Simulation summary

Formula, Symmetry, Theory, Average electron effective mass [m_e]
AgNH₃I, P2₁/m, r2SCAN+rVV10, 0.32
RbPuTe4, P4/nbm, r2SCAN+rVV10, 5.70
NiBa₃Ge₂O₈, P-3m1, r2SCAN+U, 6.30
C₂H₆Cl₄STe, P2₁/c, r2SCAN+rVV10, 1.00
ReMoNdO₈, P2₁/c, r²SCAN, 4.00
BaFe₂O₇B₂, R32, r2SCAN+U, 28.00
SrNa₅Cl₇, Cmcm, r²SCAN, 0.49
AuCoO₂, R-3m, r2SCAN+U, 0.79
CoCeH₆, R-3m, r²SCAN, 0.93
LaTeI, Pmmn, r2SCAN+rVV10, 1.40
VLaSe₄, P-1, r2SCAN+rVV10, 2.20
PdY₄O₇, P-1, r²SCAN, 1.40
ScAcSrO₄, I4mm, r²SCAN, 0.58
TcTlNaCl₆, P-31c, r2SCAN+rVV10, 8.40
C₃H₁₁AlOSi, C2/c, r2SCAN+rVV10, 0.98
VHfAt₆, P-31m, r2SCAN+rVV10, 1.70